Relaxed structures from a DFT study of the gas-phase reaction Ru(cyclo[CHCHCHCHN])(EtCp) + Si(OH)3(Si(OH)3) → Ru(cyclo[CHCHCHCHN])(Si(OH)3) + Si(OH)3(cyclo[C(CH2CH3)CHCHCHCH]); second reactant: a molecular model of an oxygen vacancy, surface modeled: silica

They can include metastable forms and fragments. Learned potentials proposed many of the starting structures.

A free molecule (4 C, 7 H, 1 N, 3 O, 1 Ru and 1 Si atoms, singlet), relaxed in ωB97X-D3(BJ):
17
pbc="F F F"
Ru -0.186 0.622 -0.514
C -2.034 -0.083 0.273
H -2.397 0.083 1.285
C -1.225 -1.167 -0.21
H -0.848 -2.02 0.351
C -1.099 -0.944 -1.631
H -0.563 -1.567 -2.348
N -1.762 0.173 -2.04
C -2.27 0.732 -0.869
H -2.846 1.658 -0.909
O 2.407 1.466 1.894
H 2.178 2.397 1.821
Si 1.512 0.419 0.978
O 1.994 -1.052 1.548
H 2.703 -1.021 2.2
O 2.013 0.531 -0.699
H 2.422 -0.227 -1.131

A free molecule (4 C, 7 H, 1 N, 3 O, 1 Ru and 1 Si atoms, triplet), relaxed in ωB97X-D3(BJ):
17
pbc="F F F"
Ru 0.711 -0.847 0.178
C -0.171 0.604 1.49
H -1.23 0.845 1.429
C 0.496 -0.251 2.422
H 0.044 -0.867 3.198
C 1.877 -0.11 2.143
H 2.705 -0.624 2.636
N 2.124 0.79 1.152
C 0.888 1.217 0.72
H 0.787 2.013 -0.016
O -1.99 -1.657 -1.623
H -2.002 -2.166 -2.441
Si -0.799 -0.498 -1.554
O -1.536 0.983 -1.384
H -2.296 1.129 -1.958
O -0.132 -0.613 -3.085
H 0.526 0.052 -3.306

A free molecule (7 C, 12 H, 3 O and 1 Si atoms, singlet), relaxed in ωB97X-D3(BJ):
23
pbc="F F F"
C -0.164 1.104 -2.439
H 0.789 0.647 -2.749
H -0.287 2.047 -2.995
H -0.974 0.421 -2.743
C -0.187 1.35 -0.931
H 0.605 2.062 -0.65
H -1.14 1.82 -0.638
C 0 0.057 -0.114
Si -0.054 0.468 1.732
O -1.471 1.157 2.196
H -2.125 0.551 2.558
O 1.121 1.593 1.939
H 1.095 2.102 2.754
O 0.131 -0.867 2.666
H 0.646 -1.576 2.265
C -1.021 -1.02 -0.292
H -2.098 -0.841 -0.276
C -0.397 -2.22 -0.418
H -0.884 -3.193 -0.513
C 1.049 -2.006 -0.395
H 1.8 -2.795 -0.476
C 1.296 -0.675 -0.262
H 2.272 -0.187 -0.22

The reactants' complex (11 C, 19 H, 1 N, 6 O, 1 Ru and 2 Si atoms, singlet), relaxed in ωB97X-D3(BJ):
40
pbc="F F F"
Ru 1.547 -0.121 0.595
C 1.603 1.382 -2.802
H 1.333 1.823 -3.774
H 1.145 1.998 -2.015
H 2.699 1.444 -2.698
C 1.099 -0.056 -2.707
H 1.44 -0.631 -3.587
H -0.001 -0.057 -2.733
C 1.543 -0.805 -1.479
C 0.714 -1.669 -0.694
H -0.348 -1.839 -0.864
C 1.513 -2.275 0.326
H 1.17 -2.995 1.068
C 2.849 -1.78 0.183
H 3.703 -2.05 0.803
C 2.866 -0.88 -0.932
H 3.739 -0.341 -1.299
C 2.476 1.415 1.843
H 3.55 1.542 1.967
C 1.596 0.642 2.657
H 1.852 0.061 3.541
C 0.295 0.815 2.106
H -0.658 0.461 2.498
N 0.341 1.647 1.003
C 1.661 2.012 0.84
H 1.957 2.696 0.048
O -1.55 1.14 -1.021
H -0.918 1.428 -0.324
Si -2.958 0.483 -0.544
O -3.996 1.615 0.087
H -4.156 2.408 -0.435
O -3.551 -0.2 -1.919
H -4.338 -0.742 -1.797
Si -2.897 -0.99 1.255
O -2.977 -0.08 2.637
H -3.548 0.694 2.554
O -4.197 -1.979 1.062
H -4.287 -2.724 1.665
O -1.588 -1.966 1.436
H -0.726 -1.527 1.454

An intermediate (11 C, 19 H, 1 N, 6 O, 1 Ru and 2 Si atoms, singlet), relaxed in ωB97X-D3(BJ):
40
pbc="F F F"
Ru -0.177 -0.064 0.746
C -1.777 -1.176 -3.506
H -1.493 -1.082 -4.566
H -1.898 -2.247 -3.28
H -2.759 -0.693 -3.373
C -0.717 -0.535 -2.602
H -0.6 0.527 -2.852
H 0.258 -1.014 -2.758
C -1.123 -0.667 -1.162
C -2 0.21 -0.441
H -2.357 1.176 -0.795
C -2.431 -0.464 0.755
H -3.1 -0.062 1.513
C -1.776 -1.709 0.811
H -1.866 -2.44 1.612
C -0.924 -1.823 -0.339
H -0.298 -2.677 -0.596
C 0.81 0.657 2.51
H 1.638 1.337 2.341
C 0.842 -0.769 2.622
H 1.738 -1.387 2.59
C -0.382 -1.092 3.385
H -0.618 -2.066 3.824
N -1.199 -0.093 3.463
C -0.557 0.967 2.738
H -1.004 1.96 2.723
O 2.216 -2.128 -0.198
H 3.133 -2.383 -0.048
Si 1.955 -0.485 -0.13
O 3.271 0.039 0.734
H 3.265 1.006 0.801
O 2.165 0.106 -1.694
H 3.038 -0.078 -2.056
Si 0.43 2.049 -0.049
O 0.455 2.322 -1.683
H 1.09 1.718 -2.1
O -0.699 3.146 0.487
H -0.73 3.967 -0.016
O 1.942 2.565 0.503
H 2.239 3.382 0.087
